[r²SCAN+D3(BJ)] fluorite CdF2 (Fm-3m), on the lattice of CaF2: direction-averaged hole mass m_h (harmonic mean) = 2.725 m_0
[DFT (PBE)] TaTe2, sheet: a = 3.691 Å, average nearest-neighbor distance = 2.807 Å, vertical distance between the top and bottom atoms = 3.652 Å